Computed values

crystal; symmetry; system; functional; remark; result
S substituting for Co at the coincidence interface of B20 CoSi(001) with two sheets of graphene; -; one solute atom per 0.77 nm², matched at 4:15 surface cells, rotated by 15°, graphene strained by 0.8% and -3%; r2SCAN+rVV10; "the same calculation in r2SCAN missed its lab check; an idealized interface, with no sites tried inside the graphene; may not be fully relaxed; the host has moments that may be an artifact; the interface was relaxed in a higher electronic state; a lower, rearranged form isn't counted"; "Δ(2γ_int) per solute atom in the Rice-Wang model, solute on the CoSi fracture surface (negative = embrittling) -0.82 eV; ΔW_sep (solute on the CoSi fracture surface) -0.17 J/m²"
gaseous CoS2; -; name: cobalt disulfide; ωB97M-V without VV10//ωB97X-D3(BJ); "not checked against measurements; a ground state's spin is unsure"; orientationally averaged static electronic polarizability 11.7 Å3
bare TiN(100) versus amorphous Si3N4 with 4.3 NH2 and 4.3 NH per nm²; -; "initial uptake of RuO4 after the inhibitor trimethoxy(phenyl)silane (100 Pa; a full layer wherever it stays), precursor at 10 Pa"; transition-state theory on r2SCAN+rVV10 (no better than guessing on published processes); "this method missed its lab check on sticking probabilities; first steps on ideal surfaces, not a film's selectivity; one patch of a glass that a learned potential made; the limits are for a further step that takes 1 s or no time; the slab has a lower form; this approach missed its lab check on selectivity; uptake on TiN(100) may be too high"; "lower limit of log10 of the uptake rate on TiN(100) over that on Si3N4 at 150 °C 7.5; lower limit of log10 of the uptake rate on TiN(100) over that on Si3N4 at 250 °C 6.9; lower limit of log10 of the uptake rate on TiN(100) over that on Si3N4 at 350 °C 6.4; upper limit of the common logarithm of the ratio of the uptake rate on the (100) surface of TiN to that on Si3N4 at 150 °C 10.4; upper limit of the common logarithm of the ratio of the uptake rate on the (100) surface of TiN to that on Si3N4 at 250 °C 9.2; upper limit of the common logarithm of the ratio of the uptake rate on the (100) surface of TiN to that on Si3N4 at 350 °C 8.4"
TaCl5; C2/m; -; rev-vdW-DF2; has imaginary modes; "maximum phonon frequency without LO-TO splitting 401 cm⁻¹; E_ZPE 0.033 eV per atom; molar vibrational entropy at 298 K (per mole of formula units) 220.2 J/(mol K)"
bare wurtzite ZnO(10-10); -; top Zn atom (originally bonded to 3 O) carrying 2 Cl and 1 PEt3 (the surface has 2 H on its O atoms), 1.34 nm² cell; r2SCAN+rVV10; a state may be metastable; "Bader atomic charge of Zn 1.07 e; Σq_Bader over the ligands -0.98 e; Δz(Zn), outward positive 2.10 Å; shortest zinc–surface bond length 1.94 Å; N_b(Zn–surface), remaining 1"
HfO2 with an amorphous structure; -; reaction Hf-O + NH3 → Hf-NH2 + H-O of one molecule with one Hf-O bond, at one 1.92 Å bond picked for a low transition state and for a low product, with the attacked Hf bonded to 7 O, and the leaving O to 2 Hf at an angle of 113° to the bond; PBE0-D3(BJ) on r2SCAN+rVV10 geometries; a learned potential made the glass; "calculated electronic gap of the cell at k = 0 before the gas molecule enters 6.44 eV; calculated Γ-point band gap of the supercell in the pre-reaction complex 6.43 eV"
clean Cu(111); -; "reaction HfCp(NMe2)3 → C11H22HfN3* + H* (by C-H scission; HfCp(NMe2)3 = (cyclopentadienyl)tris(dimethylamido)hafnium) at a full inhibitor layer of ethanethiol (bound by EtSH → C2H5S* + ½ H2; 6.1 per nm²), less one molecule per cell,, 1.48 nm² cell, gas at 10 Pa"; transition-state theory on r2SCAN+rVV10; "not checked against measurements; the inhibitors move aside, over an unknown barrier; with estimated vibrations"; "activation energy for reaction out of the adsorbed state from the Arrhenius equation at 250 °C 1.45 eV; log10(A / s⁻¹) for the reaction from the adsorbed state at 250 °C 12.7; log10 of the first-order rate constant for reaction of the adsorbed species, in s⁻¹, at 250 °C -1.2; decadic logarithm of the reaction probability per incident molecule at 250 °C -13.9"
PdP3; Im-3; r2SCAN structure; PBEsol + Boltzmann transport with a constant mean free path; not checked against measurements; "relative resistivity change in a transverse magnetic field (orbital effect, averaged over three axes, B times mean free path of 100 T nm) 3.8 %; relative resistivity change in a transverse magnetic field (orbital effect, averaged over three axes, B times mean free path of 1000 T nm) 72 %; orbital Δρ/ρ (B ∥ I, three-axis average, Bℓ = 100 T nm) 2.2 %; orbital Δρ/ρ (B ∥ I, three-axis average, Bℓ = 1000 T nm) 32 %"